Simulation summary

rhombohedral In2NP (11-20) in R3m (film 5.7 angstroms in thickness) was studied in PBEsol, where its average nearest-neighbour interatomic distance equals 2.216 angstrom, its slab thickness between the outermost nuclei equals 4.678 angstrom and its shortest interatomic distance equals 2.074 angstrom.
Within PBEsol, the (110) surface of tetragonal LaC2 in I4/mmm (13.8 Å film) is found to have an average nearest-neighbour interatomic distance of 1.737 angstrom, a slab thickness between the outermost nuclei of 11.07 angstrom and a shortest interatomic distance of 1.289 angstrom.
The (11-20) surface of 2H-CuGaO2 in P63/mmc (4.5 Å film) was studied in PBEsol, where its average nearest-neighbour interatomic distance equals 1.833 angstrom, its slab thickness between the outermost nuclei equals 3.040 angstrom and its shortest interatomic distance equals 1.807 angstrom.
Within PBE+D3(BJ), an isolated sheet of monoclinic In6SSe5 in Cm (1 layer thick) is found to have an average nearest-neighbour interatomic distance of 2.622 angstrom, a vertical height h between the lowest and highest atoms of 5.422 angstrom and a length of lattice vector a of 6.928 angstrom.
A (111) slab of Rh (about 11 Å thick, with nickel in place of the outermost rhodium) was studied in PBEsol, where its average nearest-neighbour interatomic distance equals 2.549 angstrom, its vertical height h between the lowest and highest atoms equals 8.328 angstrom and its distance from a substituent to the closest unsubstituted atom of the slab equals 2.520 angstrom.
orthorhombic CoMnNi2 (110) in Pmmm (film 5.9 angstroms in thickness) was studied in LDA (remark: not the ground state), where its average nearest-neighbour interatomic distance equals 2.382 angstrom, its slab thickness between the outermost nuclei equals 4.291 angstrom and its shortest interatomic distance equals 2.362 angstrom.
cubic AlN (110) in F-43m (film 18.6 angstroms in thickness) was studied in r2SCAN, where its average nearest-neighbour interatomic distance equals 1.866 angstrom, its slab thickness between the outermost nuclei equals 16.95 angstrom and its shortest interatomic distance equals 1.779 angstrom.
Within PBE, rhombohedral BrKO3 (11-20) in R3m (film 6.0 angstroms in thickness) is found to have an average nearest-neighbour interatomic distance of 1.899 angstrom, a slab thickness between the outermost nuclei of 5.034 angstrom and a shortest interatomic distance of 1.682 angstrom.
A sheet of WMo2S6 in Cm (2 layers) was studied in PBE+D3(BJ), where its average nearest-neighbour interatomic distance equals 2.403 angstrom, its vertical height h between the lowest and highest atoms equals 9.175 angstrom and its average spacing between neighboring layers equals 6.037 angstrom.
monoclinic Pb5Se6Sn (010) in C2/m (film 19.3 angstroms in thickness) was studied in PBEsol, where its average nearest-neighbour interatomic distance equals 2.925 angstrom, its slab thickness between the outermost nuclei equals 17.01 angstrom and its shortest interatomic distance equals 2.792 angstrom.
Within r2SCAN, monoclinic CdO2Zn (010) in Cm (film 5.1 angstroms in thickness) is found to have an average nearest-neighbour interatomic distance of 1.971 angstrom, a slab thickness between the outermost nuclei of 3.606 angstrom and a shortest interatomic distance of 1.870 angstrom.
Within PBE, orthorhombic HfO4Zr (100) in Pmmn (film 5.4 angstroms in thickness) is found to have an average nearest-neighbour interatomic distance of 2.064 angstrom, a slab thickness between the outermost nuclei of 3.996 angstrom and a shortest interatomic distance of 2.028 angstrom.
Within PBEsol, monoclinic B2FeNi (010) in P21/m (film 4.5 angstroms in thickness) (remark: doubtful) is found to have an average nearest-neighbour interatomic distance of 1.925 angstrom, a slab thickness between the outermost nuclei of 2.912 angstrom and a shortest interatomic distance of 1.770 angstrom.
Within PBEsol, tetragonal As3GaIn2 (100) in I-4m2 (film 4.2 angstroms in thickness) is found to have an average nearest-neighbour interatomic distance of 2.510 angstrom, a slab thickness between the outermost nuclei of 2.979 angstrom and a shortest interatomic distance of 2.414 angstrom.
orthorhombic Mg3NP (100) in Pnma (film 11.8 angstroms in thickness) was studied in PBE, where its average nearest-neighbour interatomic distance equals 2.181 angstrom, its slab thickness between the outermost nuclei equals 10.71 angstrom and its shortest interatomic distance equals 2.017 angstrom.
tetragonal CrMgO4 (110) in I41/amd (film 4.7 angstroms in thickness) was studied in r2SCAN (remark: doubtful), where its average nearest-neighbour interatomic distance equals 1.724 angstrom, its slab thickness between the outermost nuclei equals 4.319 angstrom and its shortest interatomic distance equals 1.661 angstrom.